Simulation summary

Q: What does WC give for CoNi3Si8 (Pmmm, orthorhombic) (+3.6% uniaxial strain along [001]) (remark: doubtful: the k-mesh, or the interpolation on it, may be too coarse)?
A: The density of states N(E) averaged over approximately E_F ± 0.4 eV is 0.204 states/eV per atom.

Task: estimate the DFT (PBEsol) result for Mn2Fe3Pd7 (Fmmm) (on the lattice of Mn2Fe3Ni7).
Answer: density of states N(E) averaged over approximately E_F ± 0.4 eV 1.178 states/eV per atom, DOS spin polarization near E_F 11.82 % and largest local spin magnetic moment μ_spin 2.526 μ_B

Q: What does DFT (LDA) give for Ti6AlSiC4 (P-6m2)?
A: The density of states N(E) averaged over approximately E_F ± 0.4 eV is 0.324 states/eV per atom.

Q: What does WC give for CoNb3S6 (P6322, hexagonal)?
A: The density of states N(E) averaged over approximately E_F ± 0.4 eV is 0.480 states/eV per atom.

Q: What does rev-vdW-DF2 give for Sn3Pb3C4Ge2 (P3m1, trigonal) (at 1.5 GPa)?
A: The density of states N(E) averaged over approximately E_F ± 0.4 eV is 0.212 states/eV per atom.

Q: What does DFT (r2SCAN) give for PtNi7Si4 (P-3m1, trigonal) (at 5 GPa)?
A: The density of states N(E) averaged over approximately E_F ± 0.4 eV is 0.452 states/eV per atom.

Q: What does DFT (PBE) give for InGaBSb3 (Cm, monoclinic) (+2% uniaxial strain along [010], other dimensions held)?
A: The density of states N(E) averaged over approximately E_F ± 0.4 eV is 0.114 states/eV per atom, the strain energy per atom is 2.928 meV atom⁻¹ and the uniaxial normal stress (compression negative) is 1.700 GPa.

Q: What does GFN1-xTB (tight binding) give for B3N2As (P-6m2, hexagonal)?
A: The density of states N(E) averaged over approximately E_F ± 0.4 eV is 0.111 states/eV per atom.